{"compound": "a-In–Ga–Zn–O with cation ratio In:Ga:Zn = 3:2:1", "system": "In atom (neighbours O at 2.10, 2.13, 2.17, 2.21, 2.24 and 2.53 Å; nearest metal Ga at 3.02 Å; 5.0 Å from the defect) at an O vacancy with one H 3.4 Å away (charge 0; as H on metal; the missing O was bonded to 2 In and 2 Ga; the metals nearest to the vacant site are Ga at 1.9 Å, In at 2.0 Å, Zn at 2.2 Å, Ga at 2.9 Å and Zn at 3.7 Å)", "method": "HSE06 on r2SCAN geometries", "remark": "not checked against measurements; a learned potential made the glass; this method's Ga and In couplings were 30 to 70% too small in two measured radicals; the isotropic part lacks core polarization; this form is never the stable one in HSE06", "a_iso(¹¹⁵In) [MHz]": 81.0, "principal ¹¹⁵In hyperfine coupling constant of least magnitude [MHz]": 79.3, "principal value of A(¹¹⁵In) with the second-largest magnitude [MHz]": 79.5, "largest-magnitude principal value of the ¹¹⁵In hyperfine tensor [MHz]": 84.2}
{"compound": "a-In–Ga–Zn–O with cation ratio In:Ga:Zn = 3:1:1", "system": "In atom (neighbours O at 2.05, 2.12, 2.18 and 2.19 Å; H at 1.72 Å; nearest metal In at 3.02 Å; 1.72 Å from the defect) at an O vacancy with one H 2.4 Å away (charge 0; as H on metal; the missing O was bonded to 3 In and 1 Ga; the metals nearest to the vacant site are Ga at 1.6 Å, In at 2.3 Å, In at 2.5 Å, In at 3.6 Å and Ga at 3.8 Å)", "method": "HSE06 on r2SCAN geometries", "remark": "not checked against measurements; a learned potential made the glass; it may ionize in a larger cell; this method's Ga and In couplings were 30 to 70% too small in two measured radicals; the isotropic part lacks core polarization; this form is never the stable one in HSE06", "a_iso(¹¹⁵In) [MHz]": -122, "principal ¹¹⁵In hyperfine coupling constant of least magnitude [MHz]": -107, "principal value of A(¹¹⁵In) with the second-largest magnitude [MHz]": -126, "largest-magnitude principal value of the ¹¹⁵In hyperfine tensor [MHz]": -132}
{"compound": "low-density amorphous InGaZnO4 (4.75 g/cm³)", "system": "In atom (neighbours O at 2.00, 2.06, 2.12 and 2.13 Å; nearest metal In at 3.20 Å; 2.42 Å from the defect) at an O vacancy holding one H (charge 0; as H on metal; the missing O was bonded to 3 In; nearest metals In at 2.2 Å, In at 2.3 Å, In at 2.4 Å, Zn at 3.2 Å and In at 3.7 Å)", "method": "LAK on r2SCAN geometries", "remark": "not checked against measurements; a learned potential made the glass; it may ionize in a larger cell; the isotropic part lacks core polarization; this form is never the stable one in HSE06", "a_iso(¹¹⁵In) [MHz]": -137, "principal ¹¹⁵In hyperfine coupling constant of least magnitude [MHz]": -129, "principal value of A(¹¹⁵In) with the second-largest magnitude [MHz]": -136, "largest-magnitude principal value of the ¹¹⁵In hyperfine tensor [MHz]": -146}
{"compound": "amorphous ternary oxide containing indium and zinc in a mole ratio of 2 to 1", "system": "In atom (neighbours O at 2.08, 2.14, 2.14, 2.19, 2.26 and 2.33 Å; nearest metal Zn at 3.04 Å; 3.87 Å from the defect) at an O vacancy with one H 3.1 Å away (charge 0; as H on metal; the missing O was bonded to 3 In and 1 Zn; the metals nearest to the vacant site are In at 1.8 Å, In at 2.2 Å, In at 2.2 Å, In at 3.4 Å and In at 3.5 Å)", "method": "r2SCAN", "remark": "not checked against measurements; a learned potential made the glass; the structure isn't a minimum in HSE06; this method's Ga and In couplings were 30 to 70% too small in two measured radicals; the isotropic part lacks core polarization; this form is never the stable one in HSE06", "a_iso(¹¹⁵In) [MHz]": -32.1, "principal ¹¹⁵In hyperfine coupling constant of least magnitude [MHz]": -31.7, "principal value of A(¹¹⁵In) with the second-largest magnitude [MHz]": -31.9, "largest-magnitude principal value of the ¹¹⁵In hyperfine tensor [MHz]": -32.6}